We ran HSE06 hybrid DFT on a (101)-oriented Sr₂ZnN₂ surface (I4/mmm, tetragonal) (Sr-terminated, with N beneath, from the bulk band edges) and found that its VBM depth below vacuum is 2.2 eV.

When a (111)-oriented ZnMo₂O₄ surface (Fd3̄m, cubic) (terminated by half a layer of Mo, with Zn beneath) is calculated with r2SCAN+U, the site-projected magnetic moment of the outermost Mo atoms is 2.06 Bohr magnetons.

We ran r2SCAN with HSE06 band edges on the point defect Er_Ba in BaGeTeO₆ (P6̄c2, hexagonal) (in the growth that favours it most) and found that its formation energy at the VBM for charge state +1 is -0.90 eV and its formation energy at the VBM for charge state -1 is 7.22 eV.

When La and Na on each other's sites in NaLa(SO4)2 (P-1) (charge: 0) is calculated with r2SCAN meta-GGA, the defect formation energy E_form of a closely spaced antisite pair is 0.68 eV.

We ran DD-RSH-CAM on N on Se's site in BaAg2SnSeS3 (P1) and found that its acceptor ionization energy (0/1-) is 0.04 eV and its acceptor level (0/1-) below Ec is 1.65 eV.

We ran r2SCAN with HSE06 band edges on the point defect Ce_Sr in SrWON₂ (P1, triclinic) (site 1a at 0.74 0.77 0.75) (remark: further charges may be stable) and found that its zero-phonon transition energy for hole capture by the q = +1 defect is 0.95 eV, its Franck–Condon relaxation energy on hole trapping by the +1 charge state is 0.32 eV, its average phonon energy ⟨ħω⟩ for hole trapping at a defect of charge +1 is 62 meV, its S (Huang–Rhys, lower bound) for h⁺ capture at q = +1 is 5.2, its classical hole capture barrier (q = +1) is 0.31 eV and its luminescence peak if a centre of charge +1 captures a hole radiatively is 0.63 eV.

We ran r2SCAN with HSE06 band edges on La2Cu2O2TeS (P4mm) (remark: only lower bounds) and found that its p-type doping limit above the VBM is -0.43 eV and its EC − EF at the n-type dopability limit is 1.79 eV.

We ran HSE06 hybrid DFT on Gaᵢ migration in zircon-type ZrSiO₄ (charge state +3) and found that its migration energy barrier along the [0 0 1] direction is 0.29 eV.

When wurtzite gallium phosphide is calculated with r2SCAN meta-GGA, the convex hull distance ΔE_hull is 10 meV atom⁻¹, the cohesion energy is 3.63 eV per atom and the density is 4.13 g/cm3. In experiments on GaP (F-43m), the cohesive energy is 165.6 kcal/mol, or 3.591 eV per atom (298 K). In experiments on GaP (zinc blende, F-43m), the density is 4.138 g/cm³.

We ran DD-RSH-CAM on interstitial H in BaAg2S2 (P-3m1) and found that its transition level (1+/1-) above Ev is 1.84 eV and its transition level (1+/1-) below Ec is 0.57 eV.

We ran r2SCAN meta-GGA on the (001) surface of Y4Ni3Cu (Pmm2) (ending in Y over Cu) and found that its vacuum work function is 2.8 eV.

We ran HSE06 hybrid DFT on the (100) surface of BaLa2In2O7 (P42/mnm) (ending in half a plane of O over 2 O, from the bulk band edges) and found that its VBM depth below vacuum is 6.6 eV.

When Sm replacing Pd in MgPd₂PtO₆ (Cmmm, no. 65) is calculated with HSE06 hybrid DFT (remark: 4f levels left out), the acceptor ionization energy (0/1-) is 0.01 eV and the acceptor level (0/1-) below Ec is 0.48 eV.

We ran r2SCAN with HSE06 band edges on the point defect Vac_Ru in RuAsSe (P2₁, monoclinic) (site 2a at 0.22 0.5 0.96, in the growth that favours it most) (remark: further charges may be stable) and found that its formation energy at the VBM for charge state +2 is 1.99 eV, its formation energy at the VBM for charge state 0 is 1.90 eV, its formation energy at the VBM for charge state -1 is 2.72 eV and its formation energy at the VBM for charge state -2 is 3.68 eV.

We ran r2SCAN meta-GGA on a (101) slab of Cu₃PSe₄ (copper selenophosphate) (I4̄2m, tetragonal) (terminated by half a layer of Cu, with Se and Cu beneath) and found that its γ_surf is 0.4 J m-2.

We ran r2SCAN meta-GGA on a (110)-oriented cubic perovskite CsYbF₃ surface (terminated by half a layer of F, with CsYbF beneath) and found that its vacuum work function is 2.1 eV.